We ran MACE-MPA-0 (machine-learned potential) on ordered Al0.25In0.125Ga0.625As0.875Sb0.125 (Pm) and found that its enthalpy of formation is -0.31 eV/atom.
When Sn7Ir2Ca (I4/mmm) is calculated with MACE-MPA-0 (machine-learned potential), the enthalpy of formation is -0.30 eV/atom.
When cabriite (SnCuPd2) is calculated with DFT-PBEsol, the enthalpy of formation is -0.37 eV/atom.
We ran DFT-PBEsol on ordered CaAuAs0.5Sb0.5 (P3m1) and found that its enthalpy of formation is -0.83 eV/atom.
When C3H3BrN2S3 (P21/m) is calculated with DFT (LDA) (remark: doubtful: it includes the strain energy of another functional's geometry), the enthalpy of formation is 0.05 eV/atom.
When SnAg2ZnS4 (I222) is calculated with PET-OMAD-S (machine-learned potential) (remark: doubtful: it relaxed to a cell whose proportions differ from the given one's by over 8%), the enthalpy of formation is -0.34 eV/atom.
We ran PBE+U on Tc3ReEu2 (P63/mmc) and found that its enthalpy of formation is 0.39 eV/atom.
When CuRuMoW (Pmm2) is calculated with OFR2, the enthalpy of formation is 0.17 eV/atom.
We ran vdW-DF2 on AlAuO2 (R3m) and found that its enthalpy of formation is -1.73 eV/atom.
When Cr2O (Pbcn) is calculated with OFR2, the enthalpy of formation is -0.57 eV/atom.
When ordered InI0.5Br0.5 (C2/m) is calculated with PET-OMAD-S+D3(BJ) (machine-learned potential), the enthalpy of formation is -0.59 eV/atom.
We ran vdW-DF on NiPt5Sb (P4/mmm) (remark: doubtful: it includes the strain energy of another functional's geometry) and found that its enthalpy of formation is 0.02 eV/atom.
We ran DFT-r2SCAN on Hg2PbSe2Te (P3m1) and found that its enthalpy of formation is -0.23 eV/atom.
Measurements on CIN (R3m) find a formation enthalpy of 39.71 kcal/mol, or 0.574 eV/atom (298 K). When CIN (Pmmn) is calculated with SevenNet-l3i5+D3(BJ) (machine-learned potential) (remark: doubtful: it relaxed to a cell whose proportions differ from the given one's by over 8%), the enthalpy of formation is 0.35 eV/atom.
When Co7Mo (P-6m2) is calculated with DFT (LDA), the enthalpy of formation is -0.01 eV/atom.
When SeO2Br2 (P4/mmm) is calculated with mBEEF, the enthalpy of formation is -0.02 eV/atom.